Calculated properties

When the reaction O-H* + MoO2Cl2 → O-MoO2Cl* + HCl at a full inhibitor layer of bis(dimethylamino)dimethylsilane (bound by SiMe2(NMe2)2 + H* → SiC4H12N* + C2H7N; 1.7 per nm²), less one molecule per cell, on amorphous HfO2 surface with an OH density of 6.7 nm⁻² (lateral cell area: 1.19 nm²) is calculated with rev-vdW-DF2//r2SCAN+rVV10 (remark: not checked against measurements; one patch of a glass that a learned potential made), the energy of the adsorbed products relative to the separated reactants is -0.97 eV and the ΔE, separated reactants → separated products is -0.47 eV.